Computed values

LDA predicts that rhombohedral MnAuS₂ in R3̄m has a V/N of 15.9 Å^3/atom.